According to hybrid DFT (HSE06), the carbon–carbon complex (C_N–C_N) in hexagonal BN (at the measured lattice, charge -1, spin 1/2, about C2v symmetry, nucleus: B with 1 N at 1.47 Å and 2 C at 1.48 Å, 1.48 Å from the atom with the most spin) (remark: in a test radical the isotropic part was over 25% off the all-electron value) has a ¹¹B isotropic HFCC of -22.3 MHz and a ¹¹B anisotropic hyperfine constant b (A∥ = a + 2b) of -3.62 MHz.